Calculated properties

bond scission of adsorbed CH$_{2}$CH that gives CH$_{2}$* and CH* on the Si-terminated (110) surface of Mo$_{5}$Si$_{3}$; optB88-vdW//rev-vdW-DF2 (remark: not checked against measurements); reaction energy at infinite separation of the adsorbed species: -0.04 eV
Si, B-H pair ($\mathrm{B_{Si}}$–$\mathrm{H_{i}}$), charge 0, C3v symmetry, local vibrational mode: the highest of 3, an asymmetric B-H-Si stretch; PBEsol at r2SCAN's lattice (remark: rough, as the stretch pulls hard on its neighbours); harmonic wavenumber for a supercell of 64 lattice sites with single-k-point sampling: 1975 1/cm
SiF$_{6}$²⁻ (aq), singlet octahedral complex; B3LYP-D4/C-PCM with no outer waters; vibrational ZPE: 40.5 kJ/mol; ν$_{sym}$(Si–ligand) in the harmonic approximation: 615 1/cm; coordination number of the Si center: 6
amorphous SiO2 with 2.1 OSiMe3 and 2.1 OH per nm², etch step (*O)3Si(OH) + HF(g) → (*O)2SiF(OH) + *OH (HF breaking the Si-O back bond), at the Si that starts bonded to O at 1.60, O at 1.61, O at 1.62 and O at 1.65 Å, whose 1.60 Å bond breaks, 1.45 nm² cell; HSE06-D3(BJ)//r2SCAN+rVV10 with a ωB97M-V cluster correction (remark: r2SCAN+rVV10 missed its lab check on barriers; one patch of a glass that a learned potential made; one site of one small amorphous model); barrier height ΔE‡ above the adsorbed pre-reaction complex: 1.49 eV; E(TS) − E(separated reactants): 1.08 eV; reverse barrier height: 0.54 eV
gas-phase ion-pair formation e⁻ + CF3OCF=CF2 → CF3O⁻ + C2F3⁺ + e⁻, parent molecule: perfluoro(methyl vinyl ether); ωB97M-V//ωB97X-D3(BJ) (remark: not checked against measurements; a ground state's spin is unsure); thermochemical onset at 0 K: 10.24 eV
metathesis reaction MoOCl$_{4}$ + SiH(CH$_{3}$)$_{3}$ → MoH(O)Cl$_{3}$ + SiCl(CH$_{3}$)$_{3}$ in the gas phase; transition-state theory with Eckart tunneling on r2SCAN-D4//ωB97X-D3(BJ) (remark: not checked against measurements); log10(k$_{∞}$/cm³ molecule⁻¹ s⁻¹) at 100 °C: -22.4; log10(k$_{∞}$/cm³ molecule⁻¹ s⁻¹) at 200 °C: -20.8; log10(k$_{∞}$/cm³ molecule⁻¹ s⁻¹) at 300 °C: -19.8; log10(k$_{∞}$/cm³ molecule⁻¹ s⁻¹) at 400 °C: -19.0
Zn and Zr co-doped wurtzite AlN (16.7% and 16.7% of cation sites, respectively), film orientation (0001), -3% biaxial strain, Al$_{32}$Zn$_{8}$Zr$_{8}$N$_{48}$ simulation cell, one quasi-random structure; GGA-PBEsol (remark: the same calculation in r2SCAN+rVV10 missed its lab check); square of the thickness-mode electromechanical coupling factor k$_{t}$: 5.6 %
Mg2Pb (Pnma), r2SCAN structure, axes b < a < c; HSE06 + Boltzmann transport with a constant mean free path (remark: the same calculation in r2SCAN missed its lab check; a component's sign depends on the scattering that is assumed); ordinary low-field Hall coefficient R$_{H}$ for B ∥ a at 295 K (negative for electrons): 0.499 ×10⁻¹⁰ m³/C; 295 K ordinary Hall coeff. (low field, B along b, − for electrons, + for holes): -12.6 ×10⁻¹⁰ m³/C; ordinary weak-field Hall coefficient at 295 K with the field along the c axis (negative for electron-like carriers): -1.32 ×10⁻¹⁰ m³/C; directional mean of the ordinary Hall coefficient for ω$_{cτ}$ ≪ 1 at 295 K (R$_{H}$ < 0 for electrons): -4.48 ×10⁻¹⁰ m³/C
gas-phase MnBr$_{3}$ fragmenting into MnBr$_{2}$ and atomic bromine; PBE0-D3(BJ)//ωB97X-D3(BJ) (remark: not checked against measurements); dissociation energy at 0 K: 1.26 eV
the gas-phase dissociative electron attachment e⁻ + Ga(OEt)2 → Ga(OEt) + OEt⁻; PBE0-D3(BJ)//ωB97X-D3(BJ) (remark: not checked against measurements); thermochemical onset at 0 K: -0.02 eV
bare TiN(100), reaction MoOF4 → MoOF3* + F* at a full inhibitor layer of aniline (bound by aniline → C6H6N* + ½ H2; 4.5 per nm²), 1.78 nm² cell, gas at 10 Pa; transition-state theory on optB88-vdW//r2SCAN+rVV10 (remark: not checked against measurements; from a constrained structure, not a true saddle; the adsorbed precursor is ionized, so this holds only at about one per cell; the inhibitors move aside, over an unknown barrier; the top may be a constrained point on the way into the layer; with estimated vibrations); activation energy for reaction out of the adsorbed state from the Arrhenius equation at 400 °C: 1.34 eV; log10 of the rate constant from the adsorbed state in s⁻¹ at 400 °C: 2.1
bare Co(0001), reaction C6H17N2Si* + H2O → SiMe2(NMe2)2 + OH* at a full inhibitor layer of bis(dimethylamino)dimethylsilane (bound by SiMe2(NMe2)2 → SiC6H17N2* + ½ H2; 0.7 per nm²), 1.47 nm² cell; r2SCAN+rVV10 (remark: this method missed its lab check on layers' densities and losses); barrier height measured from the adsorbed state: 1.02 eV; apparent barrier (transition state vs. separated reactants): 0.53 eV; ΔE$_{r}$ for forming the adsorbed products from the non-interacting reactants: -1.11 eV; energy of the separated products relative to the separated reactants: 0.34 eV; gaseous product desorption energy: 1.45 eV
the gas-phase dissociative electron attachment e⁻ + CHF2CF2CH2F → CHF2CF2⁻ + CH2F, parent molecule: 1,1,2,2,3-pentafluoropropane; PBE0-D3(BJ)//ωB97X-D3(BJ) (remark: not checked against measurements); thermochemical onset at 0 K: 2.46 eV
4H-SiC (P63mc), W on Si's site, 4H polytype, charge -1, spin 3/2, on the hexagonal site of Si, about C3v symmetry, nucleus: C with 3 Si at 1.85 to 1.86 Å and 1 W at 2.03 Å, 2.03 Å from the atom with the most spin, mean of 3 alike; r2SCAN on HSE06 geometries (remark: in a test radical the isotropic part was over 25% off the all-electron value); A$_{iso}$(¹³C): -7.68 MHz; b(¹³C) (where A∥ = a + 2b): 0.66 MHz
Cu$_{2}$O(100) with 5.6 bridging OH per 100 Å² (model for the native oxide on copper), reaction O-[C4H12NSi]* + HfCl4 → O-HfCl3* + [C4H12NSi]Cl at a full inhibitor layer of bis(dimethylamino)dimethylsilane (bound by SiMe2(NMe2)2 + H* → SiC4H12N* + C2H7N; 1.4 per nm²), A = 1.43 nm², P = 10 Pa; transition-state theory on optB88-vdW//r2SCAN+rVV10 (remark: not checked against measurements; with estimated vibrations); log10 of the rate constant from the adsorbed state in s⁻¹ at 250 °C: -6.3
Ti2InC (P63/mmc), (10-10) top surface, current along [-12-10], single crystal with fully diffuse surfaces; r2SCAN + a Boltzmann size-effect model (remark: not checked against measurements; its bulk resistivity comes from a calculation that missed its lab check); electrical resistivity at T = 295 K for a square cross-section interconnect line with 5 nm width: 33.9 micro-ohm cm; electrical resistivity at T = 295 K for a square cross-section interconnect line with 10 nm width: 21.1 micro-ohm cm; electrical resistivity at T = 295 K for a square cross-section interconnect line with 20 nm width: 14.5 micro-ohm cm